Computed values

crystal	symmetry	case	method	remark	formation enthalpy [eV]
Be4NiSi	F-43m	neutral Be-on-Ni antisite, 24-atom cell, from the pure elements	MS2	doubtful: it includes the strain energy of another functional's geometry	2.10
cubic HfPtSi	F-43m, cubic	point defect V_{Hf}^×, 24-atom simulation cell, with respect to the elemental phases	GGA-PBEsol	-	5.34
PbFCl-type CaFBr	P4/nmm, tetragonal	point defect O_{i}^×, 24-atom simulation cell, with respect to the elemental phases	PBEsol+D3	doubtful: it includes the strain energy of another functional's geometry	0.51
TiIrO4	Cmmm	neutral Ti vacancy, 24-atom cell, from the pure elements	GGA-PBEsol	-	9.61
monoclinic TaNb5AsP5	Cm, monoclinic	point defect As_{Nb}^× (site 5 of 5), 36-atom simulation cell, with respect to the elemental phases	optB88-vdW	doubtful: it includes the strain energy of another functional's geometry	4.51
tetragonal CuO	P42/mmc, tetragonal	point defect H_{i}^×, O-rich limit, 32-atom supercell	DFT-LDA	doubtful: it includes the strain energy of another functional's geometry	-0.10
rhombohedral ScInO3	R3c, rhombohedral	point defect V_{O}^×, 40-atom simulation cell, with respect to the elemental phases	MACE-MPA-0 (machine-learned potential)	-	4.89
GaS	-	neutral S-on-Ga antisite in a sheet, 36-atom cell, S-rich	GGA-PBE	-	1.75
Mo2CuNiAl8	P4/mmm	neutral Mo vacancy (next to 8 Al and 2 Ni), 24-atom cell, from the pure elements	AM05	doubtful: it includes the strain energy of another functional's geometry	3.13
orthorhombic ZrMoS4	Pmma, orthorhombic	point defect S_{Mo}^×, 24-atom simulation cell, with respect to the elemental phases	DFT-LDA	-	3.60
orthorhombic Ga2AlPAs2	Imm2, orthorhombic	point defect Al_{Ga}^×, 30-atom simulation cell, with respect to the elemental phases	AM05	doubtful: it includes the strain energy of another functional's geometry	-0.17
tetragonal SrSnP	P4/nmm, tetragonal	point defect V_{P}^×, 24-atom simulation cell, with respect to the elemental phases	GGA-PBEsol	-	1.05
L12 Mg3Sn	-	point defect Sn_{Mg}^×, Sn-rich limit, 32-atom supercell	SevenNet-0 (machine-learned potential)	-	0.01
triclinic Sn3Ge4Si3	P1, triclinic	point defect Sn_{Ge}^× (next to 2 Ge, 1 Si and 1 Sn), 30-atom simulation cell, with respect to the elemental phases	r²SCAN	-	0.16
GeC2Si5	Amm2	neutral Ge vacancy, 32-atom cell, from the pure elements	r2SCAN+rVV10	doubtful: it includes the strain energy of another functional's geometry	-0.17
SnSi7	Cm	neutral Si vacancy (site 1 of 7), 32-atom cell, Si-rich	MACE-MPA-0 (machine-learned potential)	-	2.56
montroydite (HgO)	Pnma	neutral O vacancy, 32-atom cell, Hg-rich	r2SCAN+D3(BJ)	-	0.50
low cristobalite (SiO2)	-	point defect H_{i}^×, Si-rich limit, 24-atom supercell	GGA-PBE	doubtful: it includes the strain energy of another functional's geometry	2.81
Pb2SSe	P4/nmm	neutral Se-on-Pb antisite (next to 1 S and 5 Se), 32-atom cell, from the pure elements	DFT-LDA	doubtful: it includes the strain energy of another functional's geometry	2.44
zinc-blende SiGe	-	point defect Ge_{i}^×, Ge-rich limit, 32-atom supercell	GGA-PBEsol	-	3.04
L10 NiPt	P4/mmm	neutral Pt vacancy, 32-atom cell, Pt-rich	GGA-PBEsol	-	1.94
Hf2Ti6CN7	I4/mmm	neutral Hf vacancy, 32-atom cell, from the pure elements	MACE-MPA-0 (machine-learned potential)	-	4.48
Ga5AlP4As2	P3m1	neutral Ga-on-P antisite (site 4 of 4), 36-atom cell, from the pure elements	PET-OMat-S (machine-learned potential)	-	1.31
cubic Mg3ZnO4	Pm-3m, cubic	point defect V_{O}^× (next to 4 Mg and 2 Zn), 32-atom simulation cell, with respect to the elemental phases	PBE+D3(BJ)	doubtful: it includes the strain energy of another functional's geometry	5.67
tetragonal Mg2SnSiN4	I-4, tetragonal	point defect V_{Mg}^× (site 1 of 2), 32-atom simulation cell, with respect to the elemental phases	SCAN	doubtful: it includes the strain energy of another functional's geometry	5.70
monoclinic Ta3V	P2/m, monoclinic	point defect v_{Ta}^× (14-fold site), biaxial ε∥ = -0.8% in (001) ({211} in cubic indices), 32 atoms/cell, Ta-rich chemical potentials	GGA-PBEsol	-	2.63
LuBi2O4Cl	P4/mmm	neutral Bi vacancy, 32-atom cell, from the pure elements	PBE+D4	doubtful: it includes the strain energy of another functional's geometry	7.19
α-CaH2	-	point defect H_{i}^×, Ca-rich limit, 24-atom supercell	r²SCAN	-	2.85
Si2CGe	R3m	neutral C vacancy, 28-atom cell, from the pure elements	rSCAN	doubtful: it includes the strain energy of another functional's geometry	-0.55
tetragonal NbZrO4	P-4m2, tetragonal	point defect V_{O}^× (4-fold site), (001) biaxial strain ε = -2.4%, 24-atom cell, relative to the pure elements	DFT-LDA	doubtful: it includes the strain energy of another functional's geometry	4.73
orthorhombic NiSb2	Pnnm, orthorhombic	point defect Sb_{i}^×, Ni-rich limit, 24-atom supercell	SevenNet-0 (machine-learned potential)	-	1.48
triclinic Na4SiO4	P-1, triclinic	point defect V_{Na}^× (site 1 of 4), 36-atom simulation cell, with respect to the elemental phases	r²SCAN	doubtful: it includes the strain energy of another functional's geometry	4.10